DFT results

Within HISS, a Cs2KIrF6(110) slab (Fm-3m) (6.4-Å-thick slab) is found to have a calculated direct band gap of 4.298 eV.